Formula; Space group; Case; Method; Remark; Result
Ti6Ga2C; P4/mmm; -; MACE-MPA-0 (machine-learned potential); without LO-TO splitting; ω_max(Γ) 523 cm⁻¹
Hg3Zn3Se4Te2; Cm; at 2 GPa; r²SCAN; -; "a-axis length 15.65 Å; b 4.237 Å; c lattice constant 10.14 Å; mass per unit volume 7.023 g/cc; average distance from each atom to its closest neighbor 2.520 Å; shortest Zn–neighbor distance in the first coordination shell 2.424 Å"
Zn3CdSSe3; R3m; -; r²SCAN+SOC; -; calculated Eg 0.0 eV
Mg3Zr2Ru; P4/mmm; -; PBEsol; without LO-TO splitting; ω_max(Γ) 248 cm⁻¹